When SrCuSe2 (space group Cmcm) (+2.4% biaxial strain in the (001) plane) is calculated with DFT (PBEsol), the density of states within about 0.2 eV of the Fermi level is 0.145 states/eV per atom, the energy relative to the unstrained cell is 7.522 meV/atom and the mean in-plane stress, positive in tension is 1.940 GPa. When NiAg2Al3 (space group P3m1, no. 156) is calculated with DFT (PBEsol), the density of states within about 0.2 eV of the Fermi level is 0.390 states/eV per atom. We ran WC on HfNi3Si4 (space group Pm, no. 6) and found that its density of states within about 0.2 eV of the Fermi level is 0.392 states/eV per atom. We ran DFT (PBEsol) on YAg5 (space group C2/m, no. 12) (remark: doubtful: it relaxed to a cell whose proportions differ from the given one's by over 8%) and found that its density of states within about 0.2 eV of the Fermi level is 0.416 states/eV per atom, its shear modulus (Hill average) is 23.46 GPa, its Young's modulus (Hill average) is 65.14 GPa, its Poisson's ratio (Hill average) is 0.388, its longitudinal speed of sound in a polycrystal is 3.694 km/s and its transverse speed of sound in a polycrystal is 1.578 km/s. When MgPd5Ga2 (space group I4/mmm, no. 139) is calculated with r2SCAN+rVV10, the density of states within about 0.2 eV of the Fermi level is 0.324 states/eV per atom. We ran DFT (PBEsol) on Fe7Ni (space group Pmmm) (+2% biaxial strain in the (100) plane, other dimensions held) and found that its density of states within about 0.2 eV of the Fermi level is 1.057 states/eV per atom, its spin polarisation near the Fermi level is -22.29 %, its largest spin moment on one atom is 2.635 μB and its mean in-plane stress, positive in tension is 7.135 GPa. When Y2IrPd3 (space group R-3m) is calculated with DFT (PBEsol), the density of states within about 0.2 eV of the Fermi level is 0.759 states/eV per atom. We ran DFT-LDA on SrScS2 (space group R-3m, no. 166) (on the lattice of CaScS2) and found that its density of states within about 0.2 eV of the Fermi level is 0.362 states/eV per atom and its mean Fermi velocity is 6.020 10⁵ m/s. When FeCoB2 (space group Amm2, no. 38) is calculated with DFT (r2SCAN) (remark: doubtful), the density of states within about 0.2 eV of the Fermi level is 0.429 states/eV per atom, the mean Fermi velocity is 2.178 10⁵ m/s, the spin polarisation near the Fermi level is 26.52 % and the largest spin moment on one atom is 1.313 μB. We ran BLYP on face-centered cubic Pt (-1.2% uniaxial strain along [001]) and found that its density of states within about 0.2 eV of the Fermi level is 2.046 states/eV per atom, its mean Fermi velocity is 3.726 10⁵ m/s, its energy relative to the unstrained cell is 0.551 meV/atom and its uniaxial stress, positive in tension is -0.919 GPa. We ran DFT (r2SCAN) on Sr2Au6In (space group Fm-3m) (at 2 GPa) and found that its density of states within about 0.2 eV of the Fermi level is 0.226 states/eV per atom. When Mo3Al4 (space group I4/mmm) (on the lattice of Fe3Al4) is calculated with AM05, the density of states within about 0.2 eV of the Fermi level is 0.659 states/eV per atom.